r²SCAN+rVV10 run on non-crystalline InGaZnO4 with 6.9 surface OH groups per square nanometer, reaction O-H* + Hf(NMe2)4 → O-Hf(NMe2)3* + HNMe2 (Hf(NMe2)4 = tetrakis(dimethylamido)hafnium) at a full inhibitor layer of (dimethylamino)trimethylsilane (bound by SiMe3(NMe2) + H* → SiC3H9* + C2H7N; 3.4 per nm²), less one molecule per cell,, surface cell area 1.16 nm² (remark: one patch of a glass that a learned potential made; the slab has a lower form) finished: reacting H-N distance at the transition state = 1.31 Å, reacting Hf-O distance at the transition state = 2.35 Å, reacting O-H distance at the transition state = 1.17 Å, reacting Hf-N distance at the transition state = 2.23 Å
RPBE//r²SCAN+rVV10 run on otherwise H-covered Ge(110), reaction SiH3* → SiH* + H2(g) (elimination from an adsorbed fragment; the group's H leaves with one of its own H atoms) at two bonded surface atoms (Ge-SiH3 and Ge-H), 1.36 nm² cell (remark: not checked against measurements; the saddle covers only part of the step) finished: activation barrier = 2.09 eV, reverse barrier (from the adsorbed products) = 0.50 eV
DFT-PBEsol run on Y-doped anatase TiO2 with 4 Y substituting for Ti and 2 oxygen vacancies per 8 formula units, stress-free C2/c cell, most stable atomic arrangement found, axes from the ideal anatase lattice (a ≤ b), evaluated for a single domain at 0 K with strain clamped (remark: the same calculation in r2SCAN+rVV10 missed its lab check; the anatase cell is probably only metastable; the anatase cell is partly reconstructed) finished: lowest principal static permittivity = 11.1, middle principal static permittivity = 11.2, highest principal static permittivity = 23.9
r²SCAN+rVV10 run on polar orthorhombic (Pca21) HfO2 with Lu on 6.25% of the cation sites and Ta on 6.25% of the cation sites, no applied stress, one SQS realization with cell contents Hf28Lu2Ta2O64 finished: volume per cation site = 33.17 Å³, mean polar displacement of the anions from their fluorite sites = 0.286 Å
DD-PBE0 on HSE06 geometries run on HfZrO4 (HZO) (Pc), H at an interstitial site next to substitutional F on the O site (H_i–F_O), polar orthorhombic phase, Hf and Zr in alternate (001) planes, charge -1, spin 1/2, on the O site with 1 Hf and 2 Zr at a mean 2.11 Å, about C1 symmetry, nucleus: Zr with 6 O at 2.12 to 2.48 Å, 1 F at 2.15 Å and 1 H at 2.16 Å, with the most spin (remark: this charge is never the stable one) finished: net spin on the atom (in its Voronoi cell) = 0.357 electrons
r²SCAN+rVV10 run on NH2/H-terminated AlN(10-10) (one NH2 on each surface Al, one H on each surface N), band of the antisymmetric N-H stretch of hydrogen-bonded NH2 bonded to Al (one mode per cell) at the reacting site after the step N-H* + Hf(NMe2)4 → N-Hf(NMe2)3* + HNMe2, 0.9 nm² surface cell (remark: noisy force constants; the product may have lower forms; rough for a hydrogen-bonded group) finished: anharmonic wavenumber (Morse estimate) = 3384 cm-1
scalar-relativistic r²SCAN run on Na–Cd pair (neutral atoms, isolated), lowest-lying state found, unrestricted orbitals finished: expectation value of S² (1.8 Å apart) = 0.76, expectation value of S² (2 Å apart) = 0.76, expectation value of S² (2.2 Å apart) = 0.76, expectation value of S² (2.4 Å apart) = 0.76, expectation value of S² (2.6 Å apart) = 0.76, expectation value of S² (2.8 Å apart) = 0.76
CCSD(T)//ωB97X-D3(BJ) run on gaseous IrH2, name: iridium dihydride (remark: not checked against measurements) finished: vertical ionization energy = 8.83 eV, adiabatic ionization energy = 8.78 eV, vertical electron affinity = 1.06 eV
optB88-vdW//rev-vdW-DF2 run on reaction Ru(cymene)(tmm)* → Ru(cyclo[C(C(CH3)2)CHCHC(CH3)CHCH])(tmm)* + H* on Ru(0001), cymene: p-cymene, tmm: trimethylenemethane (remark: the same calculation in rev-vdW-DF2 missed its lab check) finished: activation barrier from the adsorbed reactant = 0.29 eV, energy of the transition state relative to the gas-phase reactant = -1.45 eV
rev-vdW-DF2 run on Cu(hfac)2 adsorbed on Al-terminated θ-CuAl2(001) precovered with 1.6 CH3CH(CH2)CH3 per nm², 1.83 nm² cell, hfac: hexafluoroacetylacetonate (remark: this method missed its lab check on clean surfaces; the surface itself rearranges; an adsorbed state may be short-lived; it may split as it lands; the layer has a lower arrangement that the search missed) finished: adsorption energy (negative if bound) = -6.05 eV, change in adsorption energy from the clean surface (positive if weaker) = 0.11 eV
r²SCAN+rVV10 run on silanol-terminated SiO2(101) in the α-cristobalite structure, αOH = 4.9 OH/nm² (single silanols only), reaction O-AlMe(OiPr)* + NH3 → O-Al(NH2)(OiPr)* + CH4 (co-reactant's ligand exchange; following O-H* + AlMe2(OiPr) → O-AlMe(OiPr)* + CH4; the grafted Al is bonded to one O and one OH of the surface), 1.63 nm² supercell finished: zero-point correction to the activation barrier (from the adsorbed state) = -0.17 eV, zero-point correction to the transition-state energy (relative to the separated reactants) = -0.05 eV, zero-point correction to the adsorption energy before reaction = 0.12 eV, zero-point correction to the reaction energy (from the separated reactants to the separated products) = 0.03 eV
DFT-PBEsol run on Mo (molybdenum) (Im-3m), kink in a ledge lying along [1-11] on the (110) surface plane, Mo atom with coordination number 11 (cutoff 3.25 Å) on the unreconstructed (15 10 -3) vicinal surface, kink spacing 9.9 Å, terrace width 8.7 Å finished: outward displacement from the bulk site (normal to the vicinal surface) = -0.02 Å, mean change in its bond lengths from the bulk = -0.6 %, centre of its occupied d states (relative to the Fermi level) = -2.30 eV